DFT results

Calculations on SiGe (space group Pmma) with DFT (PBEsol) yield a longitudinal speed of sound in a polycrystal of 6.303 km/s, a transverse speed of sound in a polycrystal of 3.783 km/s and an elastic Debye temperature of 449.7 K.